Simulation summary

Crystal; Symmetry; System; Functional; Volume [Å³ per atom]
MnFe11Ir4; Pm-3m; -0.8% (001) biaxial strain; PET-OMat-S (machine-learned potential); 12.6
Sr2CaRuO6; I4/m; -; DFT-PBEsol; 13.4
RhSnTe; P21/c; -; DFT-r2SCAN; 22.6
B7N3P3As; Imm2; at 12 GPa; GFN1-xTB (tight binding); 9.0